## Li2PaCl6 (P-31c)
hybrid DFT (HSE06) results
computed band gap Eg: 3.4 eV